## bare Ru(0001) vs. methylated amorphous SiO$_2$ standing in for SiOCH, σ(Si-CH$_3$) = 2.8 nm⁻², σ(OH) = 1.4 nm⁻², initial uptake of RuO4 after the inhibitor hexafluoroacetylacetone (enol) (100 Pa; a full layer wherever it stays), gas-phase precursor at a pressure of 10 Pa
transition-state theory on optB88-vdW//r2SCAN+rVV10 (no better than guessing on published processes) results
remark: r2SCAN+rVV10 missed its lab check on sticking probabilities; first steps on ideal surfaces, not a film's selectivity; one patch of a glass that a learned potential made; the slab may have a lower form; this approach missed its lab check on selectivity; uptake on Ru(0001) is rough; uptake on SiOCH may be too low
log10 of the uptake rate on Ru(0001) over that on SiOCH (150 °C): 5.0
log10 of the uptake rate on Ru(0001) over that on SiOCH (250 °C): 4.2
log10 of the uptake rate on Ru(0001) over that on SiOCH (350 °C): 3.6